Simulation summary

We ran SevenNet-0 (machine-learned potential) on SnAgBaNaSe$_4$ (I$\bar{4}$, #82) (remark: without LO-TO splitting) and found that its ω$_{max}$(Γ) is 196 cm-1.
We ran rVV10 on TiSeTe (P-3m1) (remark: without LO-TO splitting) and found that its ω$_{max}$(Γ) is 285 cm-1.
We ran vdW-DF-cx on SrO$_4$Cl$_2$ (Ccce, #68) (remark: doubtful: it relaxed to a cell whose proportions differ from the given one's by over 8%; without LO-TO splitting) and found that its ω$_{max}$(Γ) is 776 cm-1.
When Mg$_2$SiSe$_4$ (I$\bar{4}$2m, #121) is calculated with DFT-r2SCAN (remark: without LO-TO splitting), the ω$_{max}$(Γ) is 433 cm-1.
We ran rVV10 on LiSeS$_7$ (Cm, #8) (remark: without LO-TO splitting) and found that its ω$_{max}$(Γ) is 652 cm-1.
We ran DFT-PBEsol on Sr$_3$SSe$_2$ (P$\bar{3}$m1, #164) (at 1 GPa) (remark: without LO-TO splitting) and found that its ω$_{max}$(Γ) is 237 cm-1.
When Ca2HFCl2 (P-4m2) is calculated with HSE12 (remark: without LO-TO splitting), the ω$_{max}$(Γ) is 964 cm-1.
When NbZnF$_6$ (P312, #149) is calculated with MACE-MPA-0 (machine-learned potential) (remark: without LO-TO splitting), the ω$_{max}$(Γ) is 551 cm-1.
When Pb2Bi2STe4 (R3m) is calculated with r2SCAN+rVV10 (remark: without LO-TO splitting), the ω$_{max}$(Γ) is 199 cm-1.
When CsRbS (R-3m) is calculated with PET-OMAD-S (machine-learned potential) (remark: without LO-TO splitting), the ω$_{max}$(Γ) is 163 cm-1.
We ran DFT-PBEsol on Zr10AgAu (C2/m) (remark: without LO-TO splitting) and found that its ω$_{max}$(Γ) is 191 cm-1.
When Ni$_2$BaSi (Pmmn, #59) is calculated with SOGGA (remark: without LO-TO splitting), the ω$_{max}$(Γ) is 402 cm-1.
We ran DFT-r2SCAN on Ba3Zn2O5 (Immm) (remark: without LO-TO splitting) and found that its ω$_{max}$(Γ) is 493 cm-1.
When ordered Sn$_{0.875}$Ge$_{0.125}$ (Cm, #8) (at 2 GPa) is calculated with DFT-r2SCAN (remark: without LO-TO splitting), the ω$_{max}$(Γ) is 222 cm-1.
When TiSn$_2$S$_2$Se$_4$ (P$\bar{3}$m1, #164) is calculated with rVV10 (remark: without LO-TO splitting), the ω$_{max}$(Γ) is 271 cm-1.
We ran DFT-PBEsol on rutile GeO$_2$ (P4$_2$/mnm, #136) (+5.4% shear strain between [001] and [100]) (remark: without LO-TO splitting) and found that its ω$_{max}$(Γ) is 820 cm-1. When unstrained GeO2 (rutile, P42/mnm) is measured, the highest zone-centre phonon is 870 cm⁻¹ (B2g Raman).
We ran GFN1-xTB (tight binding) on InB$_3$P$_2$As$_2$ (Cm, #8) (remark: without LO-TO splitting) and found that its ω$_{max}$(Γ) is 711 cm-1.
When La2NiAg (P4/mmm) is calculated with SevenNet-0 (machine-learned potential) (remark: without LO-TO splitting), the ω$_{max}$(Γ) is 100 cm-1.
When MoReS$_3$Te (P3m1, #156) (at 6 GPa) is calculated with r2SCAN+D3(BJ) (remark: without LO-TO splitting), the ω$_{max}$(Γ) is 473 cm-1.
We ran DFT-r2SCAN on Mn2CoSn (F-43m) (+1% biaxial strain in the (111) plane) (remark: without LO-TO splitting) and found that its ω$_{max}$(Γ) is 247 cm-1.
When Cu$_2$YSi (P6$_3$/mmc, #194) is calculated with DFT-PBEsol (remark: without LO-TO splitting), the ω$_{max}$(Γ) is 328 cm-1.
When LaO$_2$ (C2/m, #12) is calculated with DFT (LDA) (remark: without LO-TO splitting), the ω$_{max}$(Γ) is 869 cm-1.
When GaAgSeTe (Cc, #9) (at 1.5 GPa) is calculated with DFT-r2SCAN (remark: without LO-TO splitting), the ω$_{max}$(Γ) is 239 cm-1.
When Mn2CoZn (P4mm) is calculated with PET-OMat-S (machine-learned potential) (remark: without LO-TO splitting), the ω$_{max}$(Γ) is 249 cm-1.